Calculated properties

When substitutional Ge on the Cd site in cadmium(II) telluride (CdTe) (in its lowest form at each charge) is calculated with HSE (remark: not checked against measurements), the relaxation volume in charge state +1 with the Fermi level at the valence band maximum is 3.4 Å3, the V_rel (q = +1, E_F = CBM) is 17.2 Å3, the rate of change of the formation energy with equibiaxial tensile strain in (001), charge +1, Fermi level at the top of the valence band is -6 meV/% and the ∂E_form/∂ε for [110] uniaxial loading with free lateral relaxation, tensile strain positive, charge +1, Fermi energy at the VBM is -3 meV/%.
We ran r²SCAN ΔSCF on HSE06 geometries on a Hf atom (bonded to 6 O at 1.95 to 2.75 Å; 0.3 Å into the amorphous SiO2 from the SiO2/HfO2 interface nearest the channel's upper face) in a stack of La-doped HfO2/SiO2 on Si(001) (remark: atoms' shifts narrowly missed their lab check; one small model of the interface; a final state kept from drawing electrons into an empty level; the frozen core made Hf's shifts 21% too large in test molecules; includes this model's interface dipole) and found that its Hf 4f CLS vs. mean BE inside a-HfO2 is 0.41 eV.
When an O atom (bonded to 3 Hf at 2.05 to 2.14 Å; 3.0 Å from the defect's centre; 1.5 Å into the amorphous HfO2 from the interface at the N face (000-1) of GaN) at an N dangling bond (backed by three Ga) (charge -1; 1.1 Å into the GaN from the interface at the N face (000-1) of GaN) in a stack of HfO2 on GaN(0001) is calculated with HSE (remark: one small model of the interface), the ground-state intrinsic atomic orbital (IAO) charge on the oxygen atom is -0.77 e.
We ran transition-state theory on r²SCAN+rVV10 on the reaction S-H* + WF6 → S-WF5* + HF (first ligand exchange) on mixed SH- and H-terminated Ge(100)-(2×1), one of each on every dimer, SH all on one side of the dimer row (1.28 nm² cell) (remark: this method missed its lab check on barriers) and found that its base-10 logarithm of the rate constant (s⁻¹) at 300 °C, with the adsorbed state as the initial state is 3.1 and its base-10 logarithm of the rate constant (s⁻¹) at 400 °C, with the adsorbed state as the initial state is 4.2.
When the reactant complex of the gas-phase abstraction Rh(EtCp)(CO)2 + H → Rh(cyclo[C(CHCH3)CHCHCHCH])(CO)2 + H2 (doublet) is calculated with ωB97M-V//ωB97X-D3(BJ) (remark: not checked against measurements), the relative enthalpy ΔH at 298 K (isolated reactants taken as zero) is -107.5 kJ mol⁻¹.
When a C atom (bonded to 3 H and Si; one of 6 alike) of intact adsorbed SiMe3(NHSiMe3) on bare AlN (10-10) substrate (coverage 0.59 per nm²) is calculated with r²SCAN ΔSCF on r²SCAN+rVV10 geometries (remark: its lab check passed, but had no case like this; at best metastable, as a reacted form is lower), the C 1s core-level binding energy (CLBE, from the surface's pre-adsorption vacuum level, aligned to one measured peak) is 290.14 eV.
When the band of the C-C stretch of CH2 bonded to C and Ir (one mode per cell) at the reacting site after the step Ru(EtCp)2 → C14H17Ru* + H* (Ru(EtCp)2 dissociates at a C-H bond of an ethyl's CH3) on pristine Ir(111) slab (1.0 nm² cell) is calculated with GGA-PBEsol (remark: such values missed their lab check in r2SCAN+rVV10; the product may have lower forms), the band position (harmonic approximation) is 985 cm⁻¹.
We ran r²SCAN+rVV10 on Hf0.5Zr0.5O2 (polar orthorhombic Pca2₁) doped with Zn on 3.12% of the cation sublattice and charge-balanced by vacancies on 1.56% of O sites ((111) film at -2% biaxial strain, one quasi-random Zr16Hf15ZnO63 cell) and found that its mean Bader net atomic charge on zinc is 1.38 e.
When [Sn(C2O4)2(H2O)2] in aqueous solution (octahedral, singlet, ligand bound by 4 carboxyl O; ligand, in any protonation state: oxalate) is calculated with ωB97M-V/SMD//B3LYP-D4 with no outer waters, the IAO partial charge of Sn is 2.06 e, the mean intrinsic atomic orbital charge per oxalate ligand is -1.28 e, the ⟨q_IAO⟩ of the H₂O ligands is 0.25 e and the charge of the most positive hydrogen atom in the intrinsic atomic orbital basis is 0.465 e.
When a substrate-free ZrO2 film 4 cation layers thick, cut parallel to the (001) plane of the tetragonal P42/nmc crystal (indexed on a 3.6 × 3.6 × 5.2 Å cell, with 2 H2O taken up on each face per 26 Å² cell) is calculated with PBEsol on r²SCAN+rVV10 geometries (remark: not checked against measurements; it may have no barrier to the lower form; only metastable), the energy with respect to the bulk monoclinic (P21/c) phase and isolated H2O at 0 K is 56.0 meV per cation.
When one N atom captured by the Mo monovacancy in orthorhombic molybdenum hemicarbide (Mo2C) [Pbcn, #60] is calculated with RPBE on rescaled r²SCAN geometries (remark: not checked against measurements; the lowest interstitial has a host atom off its site, which may take a high barrier to reach; in the undisturbed crystal it would dissolve less, bind to vacancies more strongly and perhaps move faster), the log₁₀ c_v for 50% N trapping at 100 °C (c_v in vacancies per host atom) is -13.7, the log₁₀ c_v for 50% N trapping at 400 °C (c_v in vacancies per host atom) is -7.6 and the log₁₀ c_v for 50% N trapping at 800 °C (c_v in vacancies per host atom) is -4.8.
When an O vacancy with added NH near the interface of amorphous HfO2 on amorphous In2O3 (0.6 Å into the amorphous In2O3 from interface 1) is calculated with HISS (remark: one site in one model; a lower state of another sort isn't counted; a lower structure may be missing; the passivant doesn't stay bonded at the defect; the defect moves or rebonds away from this site; includes a wider rearrangement of the stack; not checked against measurements), the energy gained on binding a free NH radical with the Fermi energy at midgap in amorphous In2O3 is 4.57 eV.
We ran HSE06-D3//r²SCAN+rVV10 on CHF3 adsorbed at a hydroxylated wurtzite ZnO(0001) surface bearing 5.6 OH in bridging sites per nm² (coverage 0.92 per nm², intact) (remark: not checked against measurements; the slab has an unscreened polarization field; a bond of the surface opens) and found that its E_slab+ads − E_slab − E_ads,free is -0.34 eV.
We ran PBE0-D3(BJ)//ωB97X-D3(BJ) on an intermediate of the gas-phase ligand exchange Mo(CH2CHCH2)Cp(CO)2 + Al(CH3)3 → Mo(CH3)Cp(CO)2 + Al(CH2CHCH2)(CH3)2 (singlet, with both the old and the new bonds) (remark: not checked against measurements) and found that its relative enthalpy ΔH at 298 K (isolated reactants taken as zero) is 65.1 kJ mol⁻¹.
When an O vacancy near the interface of Hf0.5Zr0.5O2/SiO2 on the Si(001) substrate (1.1 Å into the amorphous Hf0.5Zr0.5O2 from interface 2, the first interface of SiO2 with Hf0.5Zr0.5O2, at a site bonded to 1 Hf + 2 Zr) is calculated with TASK (remark: one site in one model; not converged with the cell's size; a lower structure may be missing; the same calculation in HSE06 missed its lab check), the U_eff (q = +1) is -0.12 eV.
When polar o-HfO2 with 12.5% of the cations replaced by Ce ((001) film at +2% biaxial strain, one quasi-random Hf28Ce4O64 cell, lowest unconstrained path found for polarization reversal in 32 formula units) is calculated with GGA-PBEsol (remark: not checked against measurements; the path passes a structure below both polar states), the polarisation switching barrier is 14.7 meV per formula unit.